Calculated properties

According to r²SCAN, a Ga atom (neighbours O at 1.86, 1.86 and 1.88 Å; nearest metal Ga at 2.76 Å; 1.92 Å from the defect) with the most spin in its sphere at an O vacancy (charge +1; the missing O was bonded to 4 Ga; nearest metals Ga at 1.9 Å, Ga at 2.3 Å, Ga at 2.3 Å, Ga at 2.4 Å and Ga at 3.2 Å) in amorphous In-Ga mixed oxide with a molar In-to-Ga ratio of 1:2 (remark: a learned potential made the glass; this form is never the stable one in HSE06) has a s-orbital spin population in the atom's PAW sphere of 0.106 electrons, a p-electron spin moment of the atom within its PAW sphere of 0.120 electrons and a d-orbital spin population in the atom's PAW sphere of 0.009 electrons.
According to HSE06 on r2SCAN geometries, an H atom (neighbours Zn at 1.74 Å (which has 3 O), Zn at 1.76 Å (4 O); nearest O at 2.39 and 2.49 Å) with the most spin in its sphere at interstitial H (charge 0; as H on metal; nearest metals Zn at 1.7 Å, Zn at 1.8 Å, In at 3.0 Å, Zn at 3.1 Å and Ga at 3.5 Å) in amorphous InGaZnO₄ with a low mass density of 5.24 g cm⁻³ (remark: a learned potential made the glass; the structure isn't a minimum in HSE06; this form is never the stable one in HSE06) has a s-orbital spin population in the atom's PAW sphere of 0.225 electrons.
At the LAK on r2SCAN geometries level, a Ga atom (neighbours O at 1.82, 1.84 and 1.86 Å; nearest metal Ga at 3.04 Å; 1.7 Å from the defect) at an O vacancy (charge +1; the missing O was bonded to 3 Ga; nearest metals Ga at 1.7 Å, Ga at 1.8 Å, Ga at 1.9 Å, Zn at 3.5 Å and Zn at 3.5 Å) in amorphous phase of In-Ga-Zn-O with 1:3:2 cation stoichiometry (remark: a learned potential made the glass; this form is never the stable one in HSE06) shows a s-orbital spin population in the atom's PAW sphere of 0.027 electrons, a p-electron spin moment of the atom within its PAW sphere of 0.041 electrons and a d-orbital spin population in the atom's PAW sphere of 0.013 electrons.
According to r²SCAN, an O atom (neighbours Ga at 1.83 Å (which has 3 O), Zn at 1.91 Å (5 O), Zn at 1.97 Å (4 O); 3.34 Å from the defect) at an O vacancy (charge +1; the missing O was bonded to 3 Ga; nearest metals Ga at 1.8 Å, Ga at 1.9 Å, Ga at 2.5 Å, Zn at 3.1 Å and Ga at 3.4 Å) in amorphous Ga-Zn mixed oxide with a molar Ga-to-Zn ratio of 5:1 (remark: a learned potential made the glass; this form is never the stable one in HSE06) has a s-orbital spin population in the atom's PAW sphere of 0.005 electrons and a p-electron spin moment of the atom within its PAW sphere of 0.057 electrons.